Computed values

We ran DFT (r2SCAN) on amorphous Ni₅₆Y₃₆Si₈ (remark: a learned potential made the glass; this method failed its lab check) and found that its total thermal conductivity k (100 K) is 1.74 W/m·K, its total thermal conductivity k (150 K) is 2.45 W/m·K, its total thermal conductivity k (200 K) is 3.12 W/m·K, its total thermal conductivity k (250 K) is 3.78 W/m·K, its total thermal conductivity k (400 K) is 5.76 W/m·K and its total thermal conductivity k (500 K) is 7.07 W/m·K.